First-principles data

According to DFT-PBEsol, orthorhombic Ir₂MnTa (Pmmm) (remark: not the ground state) has a magnetic moment of 0.00 μB per atom.

According to BLYP, tetragonal Co₅Fe₃Mn₂ (P4/mmm) (at 12 GPa) has a magnetic moment of 0.69 μB per atom.

At the DFT (r2SCAN) level, Co6PtPd (Fm-3m) shows a magnetic moment of 1.59 μB per atom.

According to r²SCAN+rVV10, tetragonal CrCs₂OBr₅ (I4mm) has a magnetic moment of 0.11 μB per atom.

According to DFT-PBEsol, ScMnGe (P4/nmm) has a magnetic moment of 0.71 μB per atom.

According to v2-sregTM, tetragonal Ni₄Pt (I4/m) has a magnetic moment of 0.62 μB per atom.

According to DFT-PBEsol, tetragonal Mn₃W₅ (I4/mmm) (remark: doubtful) has a magnetic moment of 0.09 μB per atom.

At the DFT (r2SCAN) level, tetragonal Co₈Fe (I4/mmm) (-2% uniaxial strain along [110]) shows a magnetic moment of 1.90 μB per atom.

According to LDA (VWN), Sc3CoPt2 (P4/mmm) (at 12 GPa) (remark: doubtful) has a magnetic moment of 0.02 μB per atom.

According to DFT (r2SCAN), tetragonal Sn₅Co₄Fe (P4/mmm) has a magnetic moment of 0.46 μB per atom.

At the hybrid DFT (HSE06) level, tetragonal PdPt₄CrP (P4/mmm) shows a magnetic moment of 0.49 μB per atom.

At the DFT (LDA) level, FeCoB2 (Amm2) shows a magnetic moment of 0.19 μB per atom.